cubic C (space group Fd-3m, #227), [001], [110] shear strain component = +1.12% by N12 → energy relative to the unstrained cell 1.203 meV/atom, shear stress 6.216 GPa
triclinic GaB4As3PSb (space group P1, #1), uniaxial strain ε = -2.4% along [100] by GGA-PBEsol → energy relative to the unstrained cell 5.158 meV/atom, uniaxial stress, positive in tension -4.394 GPa